First-principles data

* ScPd4Au4 in I4/mmm, (101) surface: DFT-r2SCAN γ_surf 1.47 J m⁻²
* Ta3B2 in P4/mbm, (001) surface: DFT-PBEsol γ_surf 3.92 J m⁻²